[RPBE//rev-vdW-DF2] CH3C(C)CH3 adsorbate on Ru(10-11) (remark: the same calculation in rev-vdW-DF2 missed its lab check): reaction energy of formation from gaseous CH4 and gaseous H2 = 3.48 eV
[r2SCAN ΔSCF] amorphous InGaZnO4 (cooled at 3 K/ps), O atom (of those within 4 Å) whose 1s level changes most at interstitial H (charge -1) (remark: not checked against measurements; a learned potential made the glass; without the cell's charged background, about 0.2 eV higher per unit of positive charge; most sites include a lasting rearrangement of the glass; most sites probably have a lower form): O 1s XPS binding-energy shift from the element's mean in the defect-free film (28-site average) = -0.31 eV, ΔBE(O 1s) relative to the O mean in the defect-free film (min of 28 sites) = -1.11 eV, O 1s core-level binding energy shift relative to the O average in the defect-free film (maximum over 28 sites) = 0.75 eV, mean O 1s binding-energy shift of the 3 sites coordinated by 2 Ga and 1 Zn, referenced to the mean for O in the defect-free film = -0.15 eV, site-averaged O 1s CLS in 2 In + 1 Ga + 1 Zn coordination (5 sites, site BE minus mean O BE in the defect-free film) = -0.11 eV, mean O 1s binding-energy shift of the 4 sites coordinated by 1 In and 2 Ga, referenced to the mean for O in the defect-free film = -0.22 eV
[RPBE//rev-vdW-DF2] CO2 adsorbed on HfN(100) exposing both Hf and N atoms (remark: the same calculation in rev-vdW-DF2 missed its lab check; the program warned about an electronic state): adsorption energy ΔE_ads (exothermic negative) = -1.07 eV, formation energy E_f with respect to gaseous H2O, CH4 and H2 = 0.95 eV
[HSE06-D3(BJ)//r2SCAN+rVV10] H-covered 4H-SiC(000-1) with bilayer steps, apart from the reacting sites, reaction SiH2Cl2(g) → SiH2Cl* + Cl* (dissociative adsorption; SiH2Cl goes to the C atom and Cl to the Si atom) at an atom of a step's edge and a top atom bonded to it (bare Si and bare C), periodic surface cell, 2.62 nm² (remark: not checked against measurements): adsorption energy before reaction (negative if bound) = -0.68 eV, reaction energy relative to the separated reactants = -3.65 eV
[harmonic transition-state theory on optB88-vdW//rev-vdW-DF2] *MoOF3 → *MoOF2 + *F over Mo(110) (remark: the same calculation in rev-vdW-DF2 missed its lab check on barriers): base-10 logarithm of the forward reaction rate constant in s⁻¹ at 200 °C = 8.3, base-10 logarithm of the forward reaction rate constant in s⁻¹ at 300 °C = 9.1, base-10 logarithm of the forward reaction rate constant in s⁻¹ at 400 °C = 9.6, lg(k_rev/s⁻¹) at 300 °C, site-normalised, unit coverages = 6.9
[r²SCAN] In2O3 in the amorphous phase, O atom (bonded to 4 In; 3.98 Å from the defect) at an O vacancy (charge +2; the missing O was bonded to 4 In; nearest metals In at 2.2 Å, In at 2.4 Å, In at 2.4 Å, In at 2.7 Å and In at 4.0 Å) (remark: such values missed their lab check; a learned potential made the glass; the sign means little, as η is near 1): ¹⁷O C_Q = -0.76 MHz, quadrupole asymmetry parameter η = 0.91
[r2SCAN+rVV10] wurtzite AlN with B on 16.7% of the cation sites and Gd on 16.7% of the cation sites, stress-free, one quasi-random Al32B8Gd8N48 cell, single domain (remark: not checked against measurements): elastic stiffness C11 = 252 GPa, elastic stiffness C12 = 110 GPa, elastic stiffness C13 = 114 GPa, elastic stiffness C33 = 285 GPa, elastic stiffness C44 = 93 GPa
[r2SCAN+rVV10] wz-GaN:Mg,Mo with 25% Mg and 8.33% Mo as percentages of all cation sites, stress-free, Ga32Mg12Mo4N48 SQS supercell, one configuration, monodomain (remark: this method missed its lab check; the gap is narrow, which makes responses unsure): piezoelectric coefficient d33 = 5.4 pm/V, piezoelectric coefficient d31 = -2.2 pm/V, piezoelectric coefficient d15 = -3.5 pm/V, clamped-film piezoelectric coefficient d33,f along c = 3.87 pm/V
[scalar-relativistic r2SCAN] isolated neutral Ne–Al atom pair, lowest-energy electronic state found (remark: the basis may hold a barely bound electron too tightly): energy of the highest occupied orbital at an internuclear distance of 0.125 Å = -0.88 eV
[ωB97M-V//ωB97X-D3(BJ)] gas-phase oxidative addition Ru(tmm)(CO)2 + CH3CH2I → Ru(C2H5)(tmm)I(CO)2, tmm: trimethylenemethane: Eckart tunnelling correction κ for the highest-energy TS at 100 °C = 1.1, Eckart tunnelling correction κ for the highest-energy TS at 200 °C = 1.1, Eckart tunnelling correction κ for the highest-energy TS at 300 °C = 1, Eckart tunnelling correction κ for the highest-energy TS at 400 °C = 1
[DD-PBE0 on HSE06 geometries] ZrHfO4 [Pc], hafnium-site titanium, polar orthorhombic phase, Hf and Zr in alternate (001) planes, charge +1, spin 1/2, about C1 symmetry, nucleus: Zr with 7 O at 2.03 to 2.29 Å, 2.29 Å from the atom with the most spin (remark: hardly checked against measurements for such a metal; a lower, rearranged state exists; the isotropic part lacks core polarization): Zr-91 spin-dipolar hyperfine constant A_dip (A∥ = A_iso + 2A_dip) = -0.68 MHz
[r2SCAN+rVV10//rev-vdW-DF2] Al(CH3CH(CH2)CH3)2(iPr-amd) adsorbed on Al/Ni-terminated NiAl(110), iPr-amd: N,N'-diisopropylacetamidinate (remark: the same calculation in rev-vdW-DF2 missed its lab check on binding energies): adsorption free energy in the harmonic approximation at 200 °C and 10 Pa = 0.31 eV, adsorption free energy in the harmonic approximation at 300 °C and 10 Pa = 0.61 eV, adsorption free energy in the harmonic approximation at 400 °C and 10 Pa = 0.91 eV